Simulation summary

Task: estimate the DFT-r2SCAN result for ScAgNiSn intermetallic (No. 216).
Answer: crystal density 7.999 g/cm³, average nearest-neighbour interatomic distance 2.813 angstrom, a-axis length 6.497 angstrom and average distance from the Ag site to its 8 nearest neighbors 2.813 angstrom

Task: estimate the rVV10 result for the indium cadmium fluoride In₂CdF₄ (No. 139).
Answer: crystal density 5.710 g/cm³, average nearest-neighbour interatomic distance 2.397 angstrom, a-axis length 3.925 angstrom, lattice constant c 15.78 angstrom and average distance from the Cd site to its 8 nearest neighbors 2.385 angstrom

Task: estimate the DFT-r2SCAN result for the vanadium molybdenum nitride V₂MoN₃ (No. 155).
Answer: crystal density 7.320 g/cm³, average nearest-neighbour interatomic distance 2.079 angstrom, a-axis length 4.825 angstrom, lattice constant c 8.097 angstrom, mean nearest-neighbour (NN) distance of molybdenum for a coordination number of 6 2.109 angstrom and mean nearest-neighbour (NN) distance of vanadium for a coordination number of 6 2.095 angstrom

Q: What does DFT-HSE06 give for the cesium gold oxide CsAuO₂ (No. 12)?
A: The crystal density is 7.130 g/cm³, the average nearest-neighbour interatomic distance is 2.280 angstrom, the a-axis length is 8.740 angstrom, the b-axis length is 3.168 angstrom, the lattice constant c is 7.590 angstrom and the interaxial angle β in the conventional cell is 126.7 degrees.

Q: What does DFT-HSE06 give for NaGaSn (P63/mmc)?
A: The crystal density is 4.167 g/cm³, the average nearest-neighbour interatomic distance is 2.909 angstrom, the a-axis length is 4.490 angstrom, the lattice constant c is 9.652 angstrom and the average distance from the Sn site to its 3 nearest neighbors is 2.592 angstrom.

Q: What does DFT-r2SCAN give for the gold tantalum niobium sulfide Au₆TaNbS₈ (No. 115)?
A: The crystal density is 6.830 g/cm³, the average nearest-neighbour interatomic distance is 2.412 angstrom, the a-axis length is 8.381 angstrom, the lattice constant c is 5.925 angstrom and the mean nearest-neighbour (NN) distance of gold for a coordination number of 4 is 2.505 angstrom.

Q: What does DFT-r2SCAN give for the cobalt aluminum silicide Co₄AlSi₃ (No. 229)?
A: The crystal density is 6.787 g/cm³, the average nearest-neighbour interatomic distance is 2.398 angstrom, the a-axis length is 5.537 angstrom, the mean nearest-neighbour (NN) distance of silicon for a coordination number of 8 is 2.398 angstrom and the mean nearest-neighbour (NN) distance of aluminum for a coordination number of 8 is 2.398 angstrom.

Q: What does DFT-r2SCAN give for Cs₃LuBrCl₅ (No. 1)?
A: The crystal density is 3.580 g/cm³, the average nearest-neighbour interatomic distance is 2.857 angstrom, the a-axis length is 7.620 angstrom, the b-axis length is 7.755 angstrom, the lattice constant c is 8.404 angstrom and the mean radius of the first coordination shell around the cesium site is 3.580 angstrom.

Q: What does DFT-r2SCAN give for PbAsO2I (Cmcm)?
A: The crystal density is 6.936 g/cm³, the average nearest-neighbour interatomic distance is 2.351 angstrom, the a-axis length is 5.757 angstrom, the b-axis length is 13.89 angstrom, the lattice constant c is 5.283 angstrom and the mean nearest-neighbour (NN) distance of arsenic for a coordination number of 4 is 1.954 angstrom.

Task: estimate the DFT-PBEsol result for WAg2Cu (P4/mmm).
Answer: crystal density 12.87 g/cm³, average nearest-neighbour interatomic distance 2.701 angstrom, a-axis length 2.704 angstrom, lattice constant c 8.171 angstrom and average distance from the Ag site to its 12 nearest neighbors 2.768 angstrom

Q: What does DFT-r2SCAN give for delta-Pd₂Al₃?
A: The crystal density is 6.139 g/cm³, the average nearest-neighbour interatomic distance is 2.536 angstrom, the a-axis length is 4.211 angstrom, the lattice constant c is 5.175 angstrom and the average distance from the Pd site to its 11 nearest neighbors is 2.686 angstrom.
When it is measured, the density is 6.132 g/cm³ (X-ray) and a = 4.219, c = 5.161 Å (D5_13).

Task: estimate the DFT-r2SCAN result for the magnesium mercury zinc oxide MgHg₂ZnO₄ (No. 8).
Answer: crystal density 8.038 g/cm³, average nearest-neighbour interatomic distance 2.019 angstrom, a-axis length 11.24 angstrom, b-axis length 3.353 angstrom, lattice constant c 6.163 angstrom and interaxial angle β in the conventional cell 99.25 degrees

Task: estimate the DFT-PBEsol result for Nb9Fe2Ru (C2/m).
Answer: crystal density 9.166 g/cm³, average nearest-neighbour interatomic distance 2.722 angstrom, a-axis length 8.969 angstrom, b-axis length 6.317 angstrom, lattice constant c 7.065 angstrom and interaxial angle β in the conventional cell 108.3 degrees

Q: What does DFT-r2SCAN give for the copper gallium oxide CuGaO₂ (No. 122)?
A: The crystal density is 5.850 g/cm³, the average nearest-neighbour interatomic distance is 1.916 angstrom, the a-axis length is 4.644 angstrom, the lattice constant c is 8.699 angstrom and the average distance from the O site to its 4 nearest neighbors is 1.977 angstrom.
When CuGaO2 (R-3m) is measured, the density is 6.034 g/cm³ (X-ray).

Q: What does DFT-r2SCAN give for the rubidium sodium cadmium telluride RbNaCdTe₂ (No. 119)?
A: The crystal density is 4.502 g/cm³, the average nearest-neighbour interatomic distance is 3.162 angstrom, the a-axis length is 4.752 angstrom, the lattice constant c is 15.55 angstrom and the average distance from the Te site to its 4 nearest neighbors is 2.958 angstrom.

Q: What does r2SCAN+rVV10 give for WPt₂SSe₅ (No. 156)?
A: The crystal density is 8.702 g/cm³, the average nearest-neighbour interatomic distance is 2.497 angstrom, the a-axis length is 3.579 angstrom, the lattice constant c is 17.22 angstrom and the average distance from the W site to its 6 nearest neighbors is 2.575 angstrom.